Simulation summary

1. ZrSi2 (space group Cmcm), Li on Zr's site: r2SCAN meta-GGA partial charge on lithium from Bader analysis 0.87 e, local magnetic moment on Li 0 Bohr magnetons, Ω_rel -2.7 Å³, minimum Li-Si distance 2.67 Å
2. NbN (space group P-6m2), Li migration by the vacancy mechanism, on Nb's site, paired with a vacancy of Nb: r2SCAN meta-GGA QTAIM (Bader) net atomic charge of Li at the saddle point 0.85 e, m_Li at the TS 0.02 Bohr magnetons, V_rel (saddle point) -7.8 Å³, shortest Li–N separation in the transition-state geometry 2.08 Å, shortest Li–Nb separation in the transition-state geometry 2.58 Å
3. hexagonal dipalladium silicide (Pd2Si) (space group P-62m), vacancy-mediated migration of Li, replacing palladium, with a palladium-site vacancy as its partner: r2SCAN meta-GGA QTAIM (Bader) net atomic charge of Li at the saddle point 0.87 e, m_Li at the TS 0 Bohr magnetons, V_rel (saddle point) 5.1 Å³, shortest Li–Si separation in the transition-state geometry 2.64 Å, shortest Li–Pd separation in the transition-state geometry 2.73 Å
4. Ni2Al3 (space group P-3m1), Li on Ni's site: r2SCAN meta-GGA partial charge on lithium from Bader analysis 0.79 e, local magnetic moment on Li 0 Bohr magnetons, Ω_rel 4.2 Å³, minimum Li-Al distance 2.41 Å, minimum Li-Ni distance 2.67 Å
5. cubic elemental silicon (Si) (space group Fd-3m), interstitial lithium at a coherent (111) twin boundary, q = +1: r2SCAN (VASP) net atomic charge of Li from Bader analysis, lowest-energy site in the fault 0.9 e, distance from Li to its nearest Si neighbour at the most energetically favourable site in the fault 2.574 Å, Bader charge of Li far from the fault 0.8 e, smallest lithium–silicon separation well away from the fault 2.431 Å
6. RhAl (space group Pm-3m), Li on Rh's site: r2SCAN meta-GGA partial charge on lithium from Bader analysis 0.82 e, local magnetic moment on Li 0 Bohr magnetons, Ω_rel 0.3 Å³, minimum Li-Al distance 2.57 Å, minimum Li-Rh distance 2.98 Å